Computed values

| Formula | Space group | Case | Theory | VBM depth below vacuum [eV] |
|---|---|---|---|---|
| Al2O3 | Pbcn | (010) surface, 9.6 Å film | PBE+D3(BJ) | 6.36 |
| fergusonite yttrium niobate (010) | - | 5.5 Å film | PBE | 7.13 |